When an O vacancy (charge +2; 1.8 Å into the amorphous SiO2 from the interface; nearest its centre are O at 1.9 Å, O at 2.4 Å and Si at 2.6 Å) in a stack of 1L MoS2 covered by amorphous SiO2 is calculated with PBEsol on HSE06+D3(BJ) geometries (remark: atoms' shifts narrowly missed their lab check; one small model of the interface; includes a wider rearrangement of the stack), the defect-induced initial-state S 2p CLS of a single atom at 3.6 Å from the centre of the defect is 1.77 eV, the defect-induced initial-state O 1s CLS of a single atom at 3.7 Å from the centre of the defect is 1.86 eV, the defect-induced initial-state S 2p CLS of a single atom at 3.8 Å from the centre of the defect is 0.70 eV, the defect-induced initial-state O 1s CLS of a single atom at 4.1 Å from the centre of the defect is 1.32 eV and the defect-induced initial-state O 1s CLS of a single atom at 4.2 Å from the centre of the defect is 1.14 eV.

We ran PBEsol on HSE06+D3(BJ) geometries on an S vacancy (charge -2; spin moment 2 μB; 1.6 Å into the monolayer MoS2 from the interface; nearest its centre are Mo at 2.4 Å, Mo at 2.5 Å and Mo at 2.5 Å) in a stack of 1L MoS2 covered by amorphous Al2O3 (remark: atoms' shifts narrowly missed their lab check; one small model of the interface) and found that its initial-state ΔBE(S 2p) due to the defect (avg. of 2 atoms, 4.5 Å from defect center) is -0.86 eV.